DFT results

rev-vdW-DF2 run on atomic iodine adsorbed on CoSi(100) exposing both Co and Si atoms (remark: this method missed its lab check) finished: adsorption energy E_ads (negative = bound) = -2.70 eV, ΔEf [HI(g)/H2(g) reference] = -1.58 eV